| crystal | space group | case | functional | remark | result | experiment |
|---|---|---|---|---|---|---|
| CH3C(C)CH2/Ni(111) adsorption system | - | - | rev-vdW-DF2 | - | shortest C-Ni distance (adsorbate C, surface Ni) 1.83 angstrom; max. C-C bond length (adsorbate) 1.50 angstrom; longest C-H bond length in the adsorbate 1.13 angstrom | - |
| alpha-quartz SiO2 | P3221 | interstitial C, net spin 0 μB at charge +2 and 1 μB at charge +1 | DD-r2SCAN | the same atoms are lower as another defect; one charge is never the lowest (negative U) | mass-weighted lattice relaxation ΔQ between the +2 and +1 charge states 9.28 amu^½ Å; largest shift in atomic position between the relaxed +2 and +1 charge states 1.17 angstrom | - |
| bare Ru(0001) slab | - | reaction MoO2Cl2 → MoO2Cl2* (between the inhibitors) at a full inhibitor layer of (dimethylamino)trimethylsilane (bound by SiMe3(NMe2) → SiC5H14N* + ½ H2; 1.9 per nm²), lateral cell area 1.57 nm², under 10 Pa of gas | transition-state theory on rev-vdW-DF2//r2SCAN+rVV10 | not checked against measurements; a lower path may exist; from a constrained structure, not a true saddle; the inhibitors move aside, over an unknown barrier; the top may be a constrained point on the way into the layer; with estimated vibrations | lg(k/s⁻¹) for the reaction starting from the adsorbed state, 400 °C 10.0 | - |
| post-reaction complex of the abstraction InF3 + SiH3 → InF2 + SiH3F in the gas phase | - | doublet state | PBE0-D3(BJ)//ωB97X-D3(BJ) | not checked against measurements | enthalpy change from the free reactants at 298 K -231.3 kJ mol⁻¹ | - |
| C15 Al2Sc | Fd-3m | - | r2SCAN meta-GGA | not checked against measurements | PDOS_Sc-s(EF)/ΣPDOS(EF) 6 %; Sc p-orbital share of the PDOS at EF 2 %; Sc d-state weight in the summed PDOS at EF 61 %; PDOS_Al-s(EF)/ΣPDOS(EF) 3 %; Al p-orbital share of the PDOS at EF 27 %; Al d-state weight in the summed PDOS at EF 2 % | - |
| hydrogen interstitial near the heterointerface of an amorphous HfO2 film on amorphous InGa3Zn2O8 | - | site in a-HfO2 at 3.8 Å from interface no. 2, bound to 1 O in the +1 state and to 3 Hf in the -1 state | TASK | one site in one model; one charge is only metastable; the same calculation in HSE06 missed its lab check | thermodynamic charge-state transition energy (+1/0) measured from the valence band top of amorphous InGa3Zn2O8 4.80 eV | - |
| Hf0.5Zr0.5O2 (polar orthorhombic Pca2₁) doped with La on 6.25% of the cation sublattice and charge-balanced by vacancies on 1.56% of O sites | - | (001) film, 0% epitaxial strain, one Hf15Zr15La2O63 SQS supercell | r2SCAN meta-GGA | not checked against measurements | a-axis lattice parameter 5.298 angstrom; b lattice parameter 5.078 angstrom; cell length c 5.124 angstrom | - |
| Mg-Hf co-doped wurtzite AlN with 16.7% Mg and 16.7% Hf on the cation sites | - | (0001) film, equibiaxial strain -1%, one SQS realization (Al32Mg8Hf8N48), single polarization domain | r2SCAN+rVV10 | this method missed its lab check | effective piezoelectric coefficient d33,f of a clamped film along the film normal 7.96 pm/V | - |
| amorphous InGaZnO4 with 6.9 OH per nm² | - | Zn atom (in C2H5Zn; bonded to C, and to 2 O of the surface) of the adsorbed product of the step O-H* + ZnEt2 → O-ZnEt* + C2H6, coverage 0.86 per nm² | r2SCAN ΔSCF on r2SCAN+rVV10 geometries | its lab check passed, but had no case like this; one small patch, and a learned potential made the glass; the surface is metastable, as it has a lower form; its calibration, in a metal, may not carry over; the product may have lower forms | zinc 2p3/2 ionisation energy referred to the adsorbate-free surface's vacuum level after calibration against a single measured line 1026.87 eV | - |
| tetragonal P42/nmc phase of Hf0.5Zr0.5O2 with Al on 6.25% of the cation sublattice, 1.56% of O sites vacant for charge compensation and a further 3.12% vacant without compensation | - | zero pressure, one Hf15Zr15Al2O61 SQS | r2SCAN meta-GGA | the same calculation in r2SCAN+rVV10 missed its lab check; the tetragonal cell is distorted, and is tetragonal only on average; the cell is held, and may deform if free; functionals disagree widely; the atoms moved further after the cell was relaxed, which leaves some stress | orientationally averaged static dielectric constant, clamped cell 53.1; smallest principal component of the clamped static dielectric tensor 19.1; intermediate principal value of the clamped static dielectric tensor 62.8; largest principal static εr at constant strain 77.3 | - |
| Ge-doped antipolar orthorhombic Pbca Hf0.5Zr0.5O2 with 6.25% of the cation sites occupied by Ge | - | zero pressure, one Hf15Zr15Ge2O64 SQS | r2SCAN+rVV10 | - | effective coordination number of Ge 5.7; average bond length lav of Ge 1.946 angstrom; effective coordination number of Hf 6.8; average bond length lav of Hf 2.132 angstrom; effective coordination number of Zr 6.8; average bond length lav of Zr 2.145 angstrom | - |
| rutile TiO2 supercell (8 formula units) containing 1 oxygen vacancy and 2 Y substituting for Ti | - | 0% biaxially strained (001) film, most stable arrangement identified, orthorhombic Imm2, axes as in ideal rutile, taking a ≤ b | r2SCAN+rVV10 | not checked against measurements | cell length a 4.746 angstrom; b-axis lattice constant 4.746 angstrom; unit-cell dimension c 3.143 angstrom; volume per f.u. 35.20 Å³; largest departure of a unit-cell angle from 90° 6.1 degrees | - |
| InCp adsorbed on fluorinated bixbyite In2O3(111), with 10.1 F per nm² | - | non-dissociative adsorption, θ = 0.56 nm⁻² | r2SCAN+rVV10 | one of several forms of this termination; a bond of the surface opens | deformation energy of the surface 2.30 eV; adsorbate strain energy (distortion/interaction analysis) 0.55 eV; interaction energy of the deformed adsorbate and surface -4.39 eV; dispersion component of the adsorption energy from the nonlocal correlation functional -0.32 eV | - |
| the gas-phase dissociative ionization e⁻ + InMe2(SiCl3) → InMe(SiCl3) + CH3⁺ + 2 e⁻ | - | - | r2SCAN-D4//ωB97X-D3(BJ) | not checked against measurements | thermodynamic threshold energy at 0 K 12.54 eV | - |
| amorphous In-Zn mixed oxide with a molar In-to-Zn ratio of 1:2 | - | O atom (bonded to 1 In and 3 Zn; 3.82 Å from the defect) at interstitial H (charge +1; as a hydroxyl; nearest metals Zn at 2.5 Å, Zn at 2.6 Å, In at 2.6 Å, In at 2.6 Å and Zn at 2.8 Å) | r2SCAN meta-GGA | such values missed their lab check; a learned potential made the glass | ¹⁷O NMR quadrupolar coupling parameter C_Q 2.01 MHz; EFG tensor asymmetry 0.31 | - |
| baddeleyite-type hafnium oxide | - | C_O–F_i pair, charge 0, spin 1/2, on the O site with 3 Hf at a mean 2.08 Å, about C1 symmetry, nucleus: Hf with 7 O at 2.04 to 2.22 Å, 3.29 Å from the atom with the most spin | HSE06 hybrid DFT | a lower, rearranged state exists; the isotropic part lacks core polarization | ¹⁷⁷Hf A-tensor eigenvalue of smallest magnitude 29.9 MHz; principal component of A(¹⁷⁷Hf) with the second-largest magnitude 30.1 MHz; largest-magnitude principal value of the ¹⁷⁷Hf hyperfine tensor 35.6 MHz | - |
| a-In-Ga-Zn-O (In:Ga:Zn = 1:3:2) containing an H_i defect | - | average over samples, Fermi energy at the conduction band bottom, with respect to ½H2 | r2SCAN meta-GGA | a learned potential made the glass; not checked against measurements | minimum formation energy among the sites for charge +1 -0.95 eV; defect formation energy at the lowest-energy site (q = -1, only the hydride counted for q = -1) 0.66 eV | - |
| antipolar Pbca Hf0.5Zr0.5O2 (100) slab in vacuum (6 cation layers) | - | Miller indices referred to a 10.0 × 5.2 × 5.1 Å cell, alternating Hf and Zr planes, 4 H2O adsorbed per 27 Å² cell on each surface | one-shot HSE06 on r2SCAN+rVV10 orbitals and geometries | not checked against measurements | energy with respect to the bulk monoclinic (P21/c) phase and isolated H2O at 0 K -119.6 meV per cation; E_rel of the parent crystal (reference: bulk monoclinic P21/c) 54.8 meV per cation | - |
| three-coordinated Si defect (2 × Si, 1 × O neighbors) near the interface of Si(001) with HfO2 | - | 0.6 Å into the Si from interface 2, the lower (001) face of Si against HfO2, total charge 0, reaction: Si-H + H′2 → Si-H′ + HH′ | RPBE + transition-state theory with a kT/h prefactor | one path at one site in one model; the products have a lower arrangement; the same calculation in HSE06 missed its lab check | log10 of the backward rate constant in s⁻¹, including ZPE correction, at 125 °C -0.5; log10 of the backward rate constant in s⁻¹, including ZPE correction, at 400 °C 5.2 | - |
| Pt2Ga3 | P-3m1, No. 164 | geometry optimized at the r²SCAN level | LAK | - | average Fermi velocity 10.7 ×10⁵ m/s | - |
| sapphire (alumina) | - | W_Al defect, defect charge +3, conc. 1E20 cm-3, w/o free-carrier scattering, directional avg. | PBEsol (partly with r2SCAN force constants) + T-matrix and Boltzmann transport | the same calculation in r2SCAN missed its lab check on dopants that give free carriers; the defect's scattering is probably a little low | LTC at 300 K with the defect modelled solely by changes in interatomic force constants 28.3 W/m·K | - |
| gas-phase reaction PdI → Pd + I | - | - | a collision-limit estimate on PBE0-D3(BJ) | not checked against measurements | upper-limit estimate of log10(k∞ / s⁻¹) at T = 200 °C -8.6; upper-limit estimate of log10(k∞ / s⁻¹) at T = 300 °C -4.7; upper-limit estimate of log10(k∞ / s⁻¹) at T = 400 °C -2.0 | - |
| Al(CH3)3 on CH3/Mo(110) at a precoverage of 3.6 CH3/nm² | - | 1.12 nm² surface supercell | r2SCAN+rVV10//rev-vdW-DF2 | the same calculation in rev-vdW-DF2 missed its lab check on clean surfaces | ΔE_ads (negative for stable adsorption) -1.82 eV | - |
| cobalt (Co) | P63/mmc, No. 194 | (01-14) facet, off-cut from (0001), not reconstructed | LDA on rescaled PBEsol geometries | not checked against measurements | surface energy per unit area 3.22 J/m2 | Co (Fm-3m): mean surface energy 2.282 J/m² (high temperature, near melting point) |
| monoclinic gallium oxide | - | C_i defect | r2SCAN with HSE06 band edges | a lower state may be missing | zero-phonon energy for hole capture at a centre of charge 0 2.86 eV; lattice relaxation energy for hole capture by the 0 charge state 1.10 eV; average phonon energy for hole capture in charge state 0 92 meV; lower limit of the Huang-Rhys parameter for hole capture at q = 0 11.9; classical activation energy for non-radiative capture of a hole by the defect with charge 0 0.71 eV; emission bandwidth at 300 K for hole capture by a center of charge 0 0.77 eV | - |
| product complex of the gas-phase silylation Cu(iPr-amd) + SiH4 → Cu(SiH3) + HiPr-amd | - | singlet; HiPr-amd: N,N'-diisopropylacetamidine, iPr-amd: N,N'-diisopropylacetamidinate | ωB97M-V//ωB97X-D3(BJ) | not checked against measurements | enthalpy change from the free reactants at 298 K -150.1 kJ mol⁻¹ | - |
| rutile-structured TiO2 with Ti-site co-substitution of 1 Sc and 1 Sb per 8-f.u. supercell | - | lowest arrangement found, stress-free, space group C2/m, the ideal rutile cell's axes a ≤ b, single domain at 0 K and fixed strain | DFT-LDA | the same calculation in r2SCAN+rVV10 missed its lab check; undoped rutile TiO2 comes out much too soft | static relative permittivity εr (lowest principal value) 56.3; intermediate principal value of the static permittivity tensor 91.4; largest eigenvalue of the static dielectric tensor 163 | - |
| initially bare Al(111), after adsorbing 10.9 O per nm² | - | removal of one surface atom as AlO(g), 0.83 nm² cell | RPBE//r2SCAN+rVV10 | not checked against measurements; an upper bound | energy cost of removal at the easiest site found, with any ligands abstracted from the surface 5.66 eV | - |
| amorphous In-Zn mixed oxide with a molar In-to-Zn ratio of 5:1 | - | O atom (bonded to 4 In at 2.08 to 2.27 Å), sample 2, generated by quenching, no defect introduced | LAK on r2SCAN geometries | such values missed their lab check; a learned potential made the glass | ¹⁷O NMR quadrupolar coupling parameter C_Q 2.32 MHz | - |
| bare TiN(100) surface | - | ordered monolayer of the carboxylic acid C7H6O2 (R-COOH → RCOO* + ½ H2, R = phenyl), 1-molecule cell, 3.74 molecules/nm² | rev-vdW-DF2 | - | average number of bonds anchoring the adsorbate to the surface 2 per molecule; mean O_ads–Ti_surf bond length 2.07 angstrom | - |
| gaseous InI2 | - | name: indium diiodide | ωB97X-D3(BJ) | - | ZPE correction 0.029 eV | - |
| aqueous cleavage of the Si-N bond of Si(OH)3-NHSiH3 (a cluster model of silicon nitride) by H2O2 (keeping its O-O bond) | - | plus 3 explicit H2O, etchant conc. 1 M, proceeding associatively | PBE0-D3(BJ)/SMD//B3LYP-D4 | this method missed its lab check; ωB97M-V's Si-N barriers are far below those from measured etch rates | Gibbs free energy of activation ΔG‡ at 25 °C for the greatest climb from the reactants or any previously reached minimum 84.2 kJ mol⁻¹; log₁₀(k_TST/s⁻¹) per bond (25 °C, [etchant] = 1 M) -2.0 | - |